{"compound": "RuNi (101)", "space_group": "#123", "system": "8.5 Å film", "method": "GGA-PBE", "mean distance to the nearest neighbour [Å]": 2.495, "distance between the film's outermost nuclei [Å]": 6.374, "shortest distance between two atoms [Å]": 2.426}
{"compound": "Fe2Ni3 (100)", "space_group": "#12", "system": "10.7 Å film", "method": "GGA-PBEsol", "mean distance to the nearest neighbour [Å]": 2.408, "distance between the film's outermost nuclei [Å]": 9.695, "shortest distance between two atoms [Å]": 2.375}
{"compound": "CsLaNF (11-20)", "space_group": "#160", "system": "5.8 Å film", "method": "GGA-PBE", "mean distance to the nearest neighbour [Å]": 2.451, "distance between the film's outermost nuclei [Å]": 6.948, "shortest distance between two atoms [Å]": 2.203}
{"compound": "FePd (11-20)", "space_group": "#166", "system": "9.5 Å film", "method": "GGA-PBE", "mean distance to the nearest neighbour [Å]": 2.580, "distance between the film's outermost nuclei [Å]": 8.161, "shortest distance between two atoms [Å]": 2.448}
{"compound": "CoNiSbI (11-20)", "space_group": "#156", "system": "3.9 Å film", "method": "GGA-PBEsol", "mean distance to the nearest neighbour [Å]": 2.482, "distance between the film's outermost nuclei [Å]": 2.753, "shortest distance between two atoms [Å]": 2.460}
{"compound": "CaGe2", "space_group": "P63mc", "system": "(10-10) surface, 13.8 Å film", "method": "GGA-PBEsol", "mean distance to the nearest neighbour [Å]": 2.653, "distance between the film's outermost nuclei [Å]": 13.31, "shortest distance between two atoms [Å]": 2.460}
{"compound": "Cu2NI", "space_group": "C2", "system": "(100) surface, 9.3 Å film", "method": "GGA-PBEsol", "mean distance to the nearest neighbour [Å]": 1.983, "distance between the film's outermost nuclei [Å]": 8.920, "shortest distance between two atoms [Å]": 1.786}
{"compound": "delafossite CuInO2 (10-10)", "system": "3.8 Å film", "method": "GGA-PBEsol", "mean distance to the nearest neighbour [Å]": 1.911, "distance between the film's outermost nuclei [Å]": 3.547, "shortest distance between two atoms [Å]": 1.800}
{"compound": "MoReS2Te2", "space_group": "Imm2", "system": "(110) surface, 5.0 Å film", "method": "GGA-PBEsol", "mean distance to the nearest neighbour [Å]": 2.450, "distance between the film's outermost nuclei [Å]": 3.724, "shortest distance between two atoms [Å]": 2.298}
{"compound": "ScAlN2", "space_group": "Pmmn", "system": "(010) surface, 10.9 Å film", "method": "GGA-PBEsol", "mean distance to the nearest neighbour [Å]": 2.079, "distance between the film's outermost nuclei [Å]": 8.750, "shortest distance between two atoms [Å]": 2.032}
{"compound": "Ni2GeSi (001)", "space_group": "#11", "system": "17.0 Å film", "method": "GGA-PBEsol", "mean distance to the nearest neighbour [Å]": 2.288, "distance between the film's outermost nuclei [Å]": 15.87, "shortest distance between two atoms [Å]": 2.250}
{"compound": "PtNiCu2", "space_group": "C2/m", "system": "(010) surface, 3.9 Å film", "method": "GGA-PBEsol", "mean distance to the nearest neighbour [Å]": 2.454, "distance between the film's outermost nuclei [Å]": 2.581, "shortest distance between two atoms [Å]": 2.295}
{"compound": "Zr3CN2", "space_group": "Immm", "system": "(001) surface, 9.8 Å film", "method": "GGA-PBEsol", "mean distance to the nearest neighbour [Å]": 2.218, "distance between the film's outermost nuclei [Å]": 7.913, "shortest distance between two atoms [Å]": 2.170}
{"compound": "In2Si2O7", "space_group": "C2/m", "system": "(110) surface, 5.2 Å film", "method": "GGA-PBEsol", "mean distance to the nearest neighbour [Å]": 1.725, "distance between the film's outermost nuclei [Å]": 4.205, "shortest distance between two atoms [Å]": 1.638}
{"compound": "rock-salt TiC", "space_group": "Fm-3m", "system": "(001) surface, 12.9 Å film", "method": "GGA-PBEsol", "mean distance to the nearest neighbour [Å]": 2.107, "distance between the film's outermost nuclei [Å]": 10.78, "shortest distance between two atoms [Å]": 2.058}
{"compound": "MgIn", "space_group": "P4/mmm", "system": "(110) surface, 6.9 Å film", "method": "GGA-PBE", "mean distance to the nearest neighbour [Å]": 3.159, "distance between the film's outermost nuclei [Å]": 4.791, "shortest distance between two atoms [Å]": 3.138}